First-principles data

With PBEsol on HSE06 geometries, we obtain for the aluminum-yttrium pair (Al_{La}–Y_{La}) in hexagonal La2O3 (space group P-3m1, No. 164) (charge -1, spin 1/2, about Cs symmetry, nucleus: La with 7 O at 2.34 to 2.74 Å, 3.98 Å from the atom with the most spin, mean of 2 alike) (remark: the isotropic part lacks core polarization) an isotropic ¹³⁹La hyperfine coupling a of 22.2 MHz and an axial ¹³⁹La hyperfine coupling b (A∥ = a + 2b) of -0.39 MHz.